First-principles data

ZrSnO3 [P21/c]
functional: HSE06
theoretical bandgap: 3.00 eV

YSc15SnSi15O56 [R-3c]
functional: HSE06
theoretical bandgap: 5.69 eV